| formula | symmetry | system | theory | remark | result |
|---|---|---|---|---|---|
| interstitial O in amorphous Ga-Zn-O with an Ga/Zn atomic ratio of 1/2 | - | charge -2, as an oxide ion, with O bonded to Zn at 1.94 Å, Zn at 2.04 Å, Zn at 2.07 Å, Zn at 2.08 Å | r²SCAN | a learned potential made the glass; a lower form exists | highest harmonic wavenumber of the defect's atoms, with the host held 511 cm-1; Bader charge of that O -1.30 e |
| cubic scandium oxide | No. 206 | Mg_Sc–N_O complex, charge +3, C1 symmetry, local vibrational mode: the 2nd highest of 2, an asymmetric O-N-O stretch | r²SCAN | - | share of the mode's kinetic energy (on the defect's N) 0.58; share of the mode's kinetic energy (on an O 1.39 Å from the defect's N) 0.29; share of the mode's kinetic energy (on an O 1.34 Å from the defect's N) 0.07; angle of the motion from a ⟨111⟩ direction (for the defect's N) 21 degrees |
| m-zirconia | - | Li_Zr center, charge -2, spin 1/2, about C1 symmetry, nucleus: Zr with 7 O at 2.05 to 2.25 Å, 2.23 Å from the atom with the most spin | HSE06 | this charge is never the stable one; the isotropic part is numerically unsure by about 3 MHz; the isotropic part lacks core polarization | principal ⁹¹Zr hyperfine value (smallest in size) 9.85 MHz; principal ⁹¹Zr hyperfine value (middle in size) 10.4 MHz; principal ⁹¹Zr hyperfine value (largest in size) 11.8 MHz |
| gaseous NSi2H6 | - | name: disilylaminyl radical | G0W0@ωB97X-D3(BJ)//ωB97X-D3(BJ) | not checked against measurements | binding energy of occupied level 1 (counted from the highest, with levels of like energy grouped) 10.2 eV; binding energy of occupied level 2 (counted from the highest, with levels of like energy grouped) 10.8 eV; binding energy of occupied level 3 (counted from the highest, with levels of like energy grouped) 11.2 eV; binding energy of occupied level 4 (counted from the highest, with levels of like energy grouped) 12.5 eV; binding energy of occupied level 5 (counted from the highest, with levels of like energy grouped) 12.7 eV; binding energy of occupied level 6 (counted from the highest, with levels of like energy grouped) 13.1 eV |
| 2H-molybdenum diselenide | - | Cd_Mo center, with the pure elements as reservoirs | HSE06 | a hybrid suits this metal reservoir poorly; not checked against measurements | formation energy with Fermi level in mid gap 4.80 eV; most stable charge with Fermi level in mid gap -1 e; formation energy with Fermi level at valence band top (charge 0) 5.29 eV; formation energy with Fermi level at valence band top (charge -1) 5.50 eV; formation energy with Fermi level at valence band top (charge -2) 6.64 eV |
| germanium | - | As_Ge–V_Ge complex, net spin 1 μB at charge 0 and 0 μB at charge -1 | HISS | the spin is unsure; a lower electronic state was found; such barriers missed their lab check, and real ones can be far lower | Marcus capture barrier (hole capture at charge -1) 0.04 eV |
| the intermediate in the aqueous cleavage of the Si-O bond of Si(OH)3-OSi(NH2)3 (a cluster model of silicon oxynitride) by H3PO4 | - | 3 further explicit waters, etchant at 1 mol/L, associative path; at this point: adduct | ωB97M-V/SMD//B3LYP-D4 | - | Si-O Wiberg bond order (bond to the leaving group) 0.65; intrinsic atomic orbital charge on the central Si 1.87 e; intrinsic atomic orbital charge on the leaving O -1.01 e |
| amorphous form of In2O3 | - | O atom (bonded to 4 In; 3.52 Å from the defect) at two interstitial H from a split H2 (charge 0; as one H on metal and a hydroxyl; the metals nearest to either H are In at 1.9 Å, In at 2.1 Å, In at 2.6 Å, In at 2.6 Å and In at 3.1 Å) | LAK on r2SCAN geometries | such values missed their lab check; a learned potential made the glass; includes a lasting rearrangement of the glass | quadrupole coupling C_Q of ¹⁷O -2.98 MHz |
| Mo | Im-3m | randomly placed Mn atoms on Mo sites, 3.0 per 100 lattice sites, begun with parallel moments, atoms at rest, averaged over directions, two spin channels in parallel | PBEsol + Kubo-Greenwood | spin mixing could raise it severalfold; functionals differ widely on it | residual resistivity 2.5 μΩ cm; residual resistivity per defect concentration 0.83 μΩ cm per % of sites |
| an O vacancy in amorphous In-Al-Zn oxide (In:Al:Zn = 3:1:2) | - | - | HSE06 (relaxed in HSE06) | a learned potential made the glass; not checked against measurements; the RPA puts such levels lower in energy; some of its traps are shallow in r2SCAN, and may ionise in a larger cell | standard deviation over sites of the transition level (+2/0) 0.39 eV; standard deviation over sites of the transition level (+2/0, after any downhill hop at each charge) 0.36 eV; standard deviation over sites of the transition level (+2/0, with both charges kept at one site) 0.35 eV |
| a shorted capacitor of polar (Pca21) ZrO2 (001) between Mo(110) electrodes | - | 8 cation planes thick, bcc Mo strained to fit the film, abrupt single-domain model, polarization counted from cubic fluorite, with 1/2 O removed for each outermost cation at its top interface, polarized toward the top interface | r2SCAN+rVV10 | not checked against measurements | out-of-plane electric field in the film (negative if it opposes the polarization) -2.0 MV/cm |
| H-capped Si(110) (every first-layer Si bearing a single H) | - | ordered monolayer of the alkyne C6H10 (Si-H* + R-C≡CH → Si-CH=CHR*, R = butyl), 3.19 molecules per nm², 2 per cell | rev-vdW-DF2 | this kind of calculation missed its lab check | monolayer thickness (from the uncoated surface's top atom to the molecules', not counting H) 5.2 Å |
| amorphous phase of In-Ga-Zn-O with 1:4:1 cation stoichiometry | - | O atom (bonded to 1 In, 2 Ga and 1 Zn at 1.88 to 2.40 Å), defect-free, quenched sample 5 | LAK on r2SCAN geometries | such values missed their lab check; a learned potential made the glass | quadrupole coupling C_Q of ¹⁷O -4.01 MHz |
| β-Si3N4(0001) slab with 6.0 NH2 and 6.0 NH surface sites per nm² | - | reaction Si-N-H* + AlCl3 → Si-N-AlCl2* + HCl (next cycle's ligand exchange; following N-H* + SiCl4 → N-SiCl3* + HCl and then N-SiCl3* + NH3 → N-SiCl2(NH2)* + HCl and then N-SiCl2(NH2)* + NH3 → N-SiCl(NH2)2* + HCl and then N-SiCl(NH2)2* + NH3 → N-Si(NH2)3* + HCl; the grafted Si is bonded to one NH of the surface), 1.50 nm² cell | HSE06-D3(BJ)//r2SCAN+rVV10 with a CCSD(T) cluster correction | r2SCAN+rVV10 missed its lab check on barriers | activation barrier (from the adsorbed state) 0.92 eV; transition-state energy (relative to the separated reactants) -1.60 eV; reverse barrier (from the adsorbed products) 0.13 eV; overall barrier (largest rise from any state to a later one, desorption included) 1.05 eV |
| β-gallium oxide | No. 12 | Mg_Ga–Mg_Ga complex, charge 0, spin 1, on the Ga site with 4 O at a mean 1.84 Å and the Ga site with 6 O at a mean 2.00 Å, about C1 symmetry, nucleus: Ga with 4 O at 1.81 to 1.90 Å, 4.82 Å from the atom with the most spin | DD-PBE0 on HSE06 geometries | the isotropic part lacks core polarization | isotropic ⁶⁹Ga hyperfine coupling a -32.7 MHz; axial ⁶⁹Ga hyperfine coupling b (A∥ = a + 2b) 0.44 MHz |
| OH⁻ attack on the Ge-Ge bond of Ge(OGeH3)(GeH3)2-GeH3 in aqueous solution (cluster model of native-oxide-covered germanium) | - | 3 further explicit waters, etchant at 1 mol/L, direct path with no adduct | ωB97M-V/SMD//B3LYP-D4 | this method missed its lab check; the change with temperature is unreliable; ωB97M-V's barriers for Ge and SiGe are far above those from measured etch rates | Gibbs energy barrier at 80 °C (largest rise from the reactants or any minimum reached first) 93.6 kJ/mol; log10 of the Eyring rate per bond in s⁻¹ (80 °C, 1 mol/L of etchant) -1.0 |
| fully NH-covered TiN(111), with NH on the N sites that continue the bulk lattice | - | Ti atom (in C6H18N3Ti; bonded to 3 N, and to 3 N of the surface) of the adsorbed product of the step N-Ti(NEtMe)3* + NH3 → N-Ti(NH2)(NEtMe)2* + HNEtMe (earlier: Ti(NEtMe)4 binds at N-H and loses NEtMe as HNEtMe), coverage 1.08 per nm² | PBEsol ΔSCF on r2SCAN+rVV10 geometries | its lab check passed, but had no case like this; an idealized termination; the product may have lower forms; less sure for a transition metal in a compound | core-level Ti 2p3/2 binding-energy shift (relative to the substrate's own line) 0.84 eV |
| cobalt | No. 225 | B step edge (close-packed, triangular microfacet) on the (111) face, unreconstructed, one layer high, from the vicinal (221) surface with terraces 7.1 Å wide | PBEsol | the same calculation in r2SCAN+rVV10 missed its lab check | step formation energy per period 466 meV; step formation energy per length 190.4 meV/Å |
| gas-phase abstraction Ru(dmbd)(CO)3 + O → Ru(CH3C(CH2)C(CH2)CH2)(CO)3 + OH | - | dmbd: 2,3-dimethylbutadiene | transition-state theory with Eckart tunneling on PBE0-D3(BJ)//ωB97X-D3(BJ) | not checked against measurements; in ωB97M-V at 300 °C it's limited by collisions, so only an upper bound; overstated, as the saddle lies below the reactants; the pair may be trapped as a complex | log10 of the rate constant in cm³ molecule⁻¹ s⁻¹ (100 °C, high-pressure limit) -9.2; log10 of the rate constant in cm³ molecule⁻¹ s⁻¹ (200 °C, high-pressure limit) -9.2; log10 of the rate constant in cm³ molecule⁻¹ s⁻¹ (300 °C, high-pressure limit) -9.2; log10 of the rate constant in cm³ molecule⁻¹ s⁻¹ (400 °C, high-pressure limit) -9.1 |
| MgZnO2(Pmc21):Sn_Zn 6.25%, 1.3×10²¹ cm⁻³ | - | ordered alloy, periodic array of neutral dopants, at the undoped r2SCAN lattice, no spin-orbit coupling | TASK on r2SCAN geometries | not checked against measurements | shift of the valence band edge on doping (aligned at the host's cores) -0.023 eV; spectral weight kept by the valence band edge 87 %; share of the valence band edge on Sn 0.0 % |
| BiSbTe3 | P2/m | interstitial Cr, an ordered alloy | r2SCAN+rVV10 with HSE06 band edges | an unsure finite-size correction; a lower state may be missing; a charge may not be stable; such peaks were too low in GaN; this method missed its lab check on levels | emission peak if radiative (electron capture at charge +2) 0.27 eV |
| NbN | P-6m2 | Ag migration by the vacancy mechanism, on N's site, paired with a vacancy of N, rich limits set by the pure elements or spontaneous vacancies, ignoring other compounds | PBEsol on r2SCAN geometries | the same calculation in r2SCAN missed its lab check; an upper bound; diffusion in real samples may be far faster | activation energy of diffusion with equilibrium vacancies (Nb-rich) 3.99 eV; activation energy of diffusion with equilibrium vacancies (N-rich) 6.65 eV |
| BH3* → BH2* + H* step on an Ir(111) slab with 2.5 Me-amd per nm² already adsorbed | - | 1.61 nm² cell, Me-amd: N,N'-dimethylacetamidinate | harmonic transition-state theory on RPBE//rev-vdW-DF2 | any barrier to entering the layer is left out; no saddle was found on the path; further bonds break past the saddle | log10 of the reaction probability per collision from the gas (300 °C, if the layer doesn't block it) 0.0 |
| the gas-phase ligand exchange In(C2H5)F2 + Zn(C2H5)2 → In(C2H5)2F + Zn(C2H5)F | - | - | r2SCAN-D4//ωB97X-D3(BJ) | not checked against measurements; the saddle lies below the separated products | activation enthalpy at 298 K (from separated reactants, singlet path) -59.0 kJ/mol |